Formula & Space group & Case & Theory & Remark & Result & measured \\
\hline
Fe$_{3}$C & P6$_{3}$22, no. 182 & - & SCAN & - & magnetic moment per atom 1.67 Bohr magnetons per atom & Fe3C (cementite, Pnma): saturation moment per atom = 1.2 μB (291 K, average per Fe atom at 18 C) \\
Hf$_{4}$GaO$_{8}$ & F$\bar{4}$3m, no. 216 & (001) biaxial strain, ε$_{∥}$ = -1.5%, ε$_{⊥}$ = 0 & DFT-r2SCAN & - & theoretical E$_{gap}$ 0.00 eV & - \\
Mg2Si & Pnma & at 12 GPa & SOGGA & - & mean density of states in a window of roughly ±0.4 eV centred on E$_{F}$ 0.222 states/eV per atom & - \\
CeIrCoSi$_{2}$ & I$\bar{4}$m2, no. 119 & - & MACE-MPA-0 (machine-learned potential) & - & lowest optical phonon frequency at Γ (imaginary shown as negative) 113.7 cm⁻¹ & - \\
GeIrF$_{6}$ & P$\bar{3}$, no. 147 & - & DFT-PBEsol & doubtful: the cells may differ in a second way, such as a distortion that only some of them made, so their differences needn't come from the stated change & ΔE relative to the R$\bar{3}$ configuration -67.67 meV/atom & - \\
NaAlSiS4 & I-4 & - & DFT (LDA) & doubtful & directional harmonic mean hole mass ⟨1/m$_{h}$*⟩⁻¹ 1.673 m_e & - \\
NbPtCu$_{4}$ & F$\bar{4}$3m, no. 216 & (001) biaxial strain, ε$_{∥}$ = +3.6%, ε$_{⊥}$ = 0 & DFT-PBEsol & - & mean density of states in a window of roughly ±0.2 eV centred on E$_{F}$ 0.621 states/eV per atom; elastic strain energy 43.41 meV/atom; mean biaxial stress (tension positive) 13.95 GPa & - \\
Ba$_{2}$TiSnO$_{6}$ & Pmm2, no. 25 & - & MACE-MPA-0+D3(BJ) (machine-learned potential) & - & cell volume per atom 13.7 Å³ per atom & - \\